| crystal | space group | system | theory | magnetic moment per atom [μB/atom] |
|---|---|---|---|---|
| SmRbSe₂ | R3̄m | (112̄0) surface plane, 4.3 Å thick film | DFT (PBEsol) | 1.25 |
| MnCa₂Br₆ | C2/m | - | PBEsol+SOC | 0.56 |
| ZnCo₂Y | R3m | (112̄0) surface plane, 4.0 Å thick film | hybrid DFT (HSE06) | 0.75 |
| Na3HoCl6 | P21/c | (001) surface, 5.0 Å film | DFT (PBEsol) | 0.40 |